{"formula": "theta-Al2O3 (001) slab model (space group C2/m, 6 cation layers, no substrate)", "case": "orientation referred to a 11.8 Å × 2.9 Å × 5.6 Å cell, 2×1 periodic cell, after adsorption of 3 HF per 34 Å² on each face", "xc": "one-shot HSE06 on r2SCAN+rVV10 orbitals and geometries", "remark": "not checked against measurements; some molecules are loosely bound and turn easily; sensitive to the arrangement of H; the k-mesh can miss a band edge", "IP (average of both sides) [eV]": 9.43, "average electron affinity (EA) of the top and bottom surfaces [eV]": 2.59, "calculated energy band gap (counting any surface states) [eV]": 6.83}
{"formula": "TiN(111), with a full layer of O in the places of the next N, and H on one O in three", "case": "reaction O-H* + Ru(chd)(CO)3 → O-Ru(CO)3(chd·H)* (Ru(chd)(CO)3 = tricarbonyl(1,3-cyclohexadiene)ruthenium), 0.93 nm² cell", "xc": "r2SCAN+rVV10", "remark": "this method missed its lab check on barriers", "activation barrier from the adsorbed state [eV]": 2.29, "saddle-point energy relative to the isolated reactants [eV]": 1.39}
{"formula": "the reaction CHNH2* → NH2* + CH* on Al-terminated γ-TiAl(110)", "xc": "r2SCAN+rVV10//rev-vdW-DF2", "remark": "the same calculation in rev-vdW-DF2 missed its lab check; the slab's lower magnetic state isn't used", "activation barrier relative to the adsorbed reactant [eV]": 0.53}
{"formula": "splitting of a free GeHBr3 molecule into neutral GeHBr2 and Br fragments", "xc": "ωB97M-V//ωB97X-D3(BJ)", "remark": "not checked against measurements", "bond dissociation energy (BDE) at 0 K [eV]": 3.19}
{"formula": "clean beta-phase Ga2O3(010) substrate after NO adsorption", "case": "coverage 0.73 × 10¹⁴ cm⁻², molecular state", "xc": "r2SCAN+rVV10", "remark": "the surface is metastable, as it has a lower form; a bond of the surface opens", "Q_Bader(adsorbate), net [e]": -0.66, "adsorbate-induced shift of the vacuum level [eV]": 0.08, "absolute value of the Hirshfeld magnetic moment on the adsorbate [μB]": 0.63}
{"formula": "amorphous SiBCN containing 8 atomic percent hydrogen (modeled as Si28B24N54C8H10)", "case": "reaction B-N + HF → B-F + H-N of one molecule with one B-N bond, at one 1.45 Å bond picked for a low transition state and for a low product, with the attacked B bonded to 3 N, and the leaving N to 1 H and 2 B at angles of 104° and 118° to the bond, before the molecule comes", "xc": "r2SCAN+rVV10", "remark": "the glass is a bond-switching model", "net atomic charge on the attacked B (Bader) [e]": 2.28, "leaving N Bader charge [e]": -2.00}
{"formula": "polar orthorhombic (Pca21) Hf0.5Zr0.5O2", "case": "(001)-oriented film at 0% biaxial strain, single Hf16Zr16O64 special quasirandom structure", "xc": "r2SCAN+rVV10", "remark": "not checked against measurements", "average low-frequency dielectric constant at constant strain": 22.9, "ε_zz^S (static, z along the film normal)": 23.8, "mean electronic dielectric constant": 4.90, "static k value along the long a-axis at fixed strain": 20.0, "strain-clamped static dielectric constant ε_bb": 24.8, "static dielectric tensor component ε_33 at fixed strain, with 3 along the polar axis c": 23.8}
{"formula": "In2O3 in the amorphous state", "case": "O atom (bonded to 4 In; to 3 In without the defect; 3.41 Å from the defect) at interstitial H (charge +1; as a hydroxyl; nearest metals In at 2.6 Å, In at 2.8 Å, In at 2.9 Å, In at 3.2 Å and In at 3.3 Å)", "xc": "LAK on r2SCAN geometries", "remark": "such values missed their lab check; a learned potential made the glass; the sign means little, as η is near 1", "¹⁷O quadrupolar coupling constant C_Q [MHz]": 2.69}